DFT results

1. shorted capacitor of wurtzite Al0.67Sc0.33N (0001) on Pt(111) and under Hf-ended HfN(111), 8 cation planes thick, ordered alloy with zigzag chains of the rarer cation, fcc Pt and rock-salt HfN strained to fit the film, abrupt single-domain model, polarized toward the top interface, at the interface that the polarization points toward: r2SCAN+rVV10 (remark: not checked against measurements) areal density of Sc(film)–Hf(electrode) contacts 10.9 per nm², minimum Sc(film)–Hf(electrode) interatomic distance d_min 3.15 Å, mean interfacial bond length between film Sc and electrode Hf 3.15 Å